Calculated properties

## Cd$_4$MgSe$_2$Te$_3$ (R3m, #160)
PBEsol results
remark: without LO-TO splitting
highest-frequency Γ mode without LO–TO splitting: 272 cm^-1

## B5N4As (I-4)
PET-MAD-S 1.6+D3(BJ) (machine-learned potential) results
remark: without LO-TO splitting
highest-frequency Γ mode without LO–TO splitting: 1055 cm^-1

## CaLi$_2$Na$_2$P$_2$ (R-3m, #166)
PET-MAD-S 1.6 (machine-learned potential) results
remark: without LO-TO splitting
highest-frequency Γ mode without LO–TO splitting: 407 cm^-1

## Cu3AsS4 (I-42m), +2% uniaxial strain along [100]
PBEsol results
remark: without LO-TO splitting
highest-frequency Γ mode without LO–TO splitting: 325 cm^-1

## φ-In$_2$Ag (I4/mcm, #140), -3% biaxial strain in the (001) plane, other dimensions held
PBEsol results
remark: without LO-TO splitting
highest-frequency Γ mode without LO–TO splitting: 191 cm^-1

## CsAcTeSe (R3m), +1% uniaxial strain along [11-20]
r2SCAN results
remark: without LO-TO splitting
highest-frequency Γ mode without LO–TO splitting: 131 cm^-1

## CdRh$_2$Pt (Cmmm, #65)
PET-MAD-S 1.6 (machine-learned potential) results
remark: without LO-TO splitting
highest-frequency Γ mode without LO–TO splitting: 240 cm^-1

## Nb$_2$Pd$_3$O$_8$ (P-1, #2)
SevenNet-l3i5 (machine-learned potential) results
remark: without LO-TO splitting
highest-frequency Γ mode without LO–TO splitting: 719 cm^-1